Simulation summary

Q: What does DFT-r2SCAN give for tetragonal Mg4Si in #129?
A: The enthalpy of formation is -0.10 eV atom⁻¹.

Task: estimate the DFT-r2SCAN result for the tetragonal MgBe8C3N2(103) surface in #119 (remark: may be polar).
Answer: surface formation energy 1.83 J/m²